First-principles data

Ge3HfSi2N8 (C2) by PET-MAD-S 1.6+D3(BJ) (machine-learned potential) (remark: doubtful: the cell and its end members may not have kept one structure) → alloy formation enthalpy from the C2 parent compounds Ge3Si3N8 and Ge3Hf3N8 42.46 meV/atom